{"formula": "Rb2PdF2Br2", "sg": "Pmm2", "case": "on the lattice of Rb2PdF2Cl2", "xc": "r2SCAN meta-GGA", "remark": "without LO-TO splitting", "highest zone-center phonon [cm-1]": 429}